Simulation summary

Crystal  Symmetry  System  Method  Remark  Result
Ag2CdSiSe4  No. 121  Sb substituting for Cd, 1-in-4 replacement  hybrid DFT (HSE06)  -  calculated ε(lowest unoccupied) − ε(highest occupied) 0.000 eV
BaPd2P4  No. 139  (100)-oriented surface, 3.4 Å thin film  hybrid DFT (HSE06)  doubtful: it includes the strain energy of another functional's geometry  surface energy 0.73 J m⁻²
Nb3WMo2  Cm  -  DFT (r2SCAN)  -  cell length a 10.23 Å; lattice parameter b 3.213 Å; unit-cell parameter c 6.435 Å; mass per unit volume 10.82 g/cm3; average distance from each atom to its closest neighbor 2.753 Å; conventional unit cell angle β 108.4 °
ordered Rb0.5Li0.5Br  No. 129  (100)-oriented surface, 10.0 Å thin film  hybrid DFT (HSE06)  -  average distance from each atom to its closest neighbor 2.733 Å; slab thickness d between the centres of the outermost atoms 8.147 Å; minimum atomic pair distance r_min 2.436 Å
Na3GaI4  I4/mmm  neutral Na vacancy (site 1 of 2), 32-atom cell  hybrid DFT (HSE06)  -  calculated widest band gap in the vicinity of the Fermi level 2.486 eV; calculated ε(lowest unoccupied) − ε(highest occupied) 0.000 eV
La6RhSn2  No. 157  neutral La monovacancy (12-fold site), 27 atoms/cell  DFT (r2SCAN)  -  mean radial displacement of the defect's first coordination shell (positive outward) -0.036 Å; maximum atomic displacement in the host lattice 0.532 Å
Ti4SnC2Se  No. 187  (11-20)-oriented surface, 4.8 Å thin film  r2SCAN+rVV10  -  surface energy 2.25 J m⁻²
Ti4MoAl3  No. 123  Ge substituting for Al (site 2 of 3), 1-in-12 replacement  PBEsol+DMFT  -  largest long-lived d-shell local moment in the paramagnetic state 0.180 μ_B; maximum instantaneous local moment of a d shell 1.680 μ_B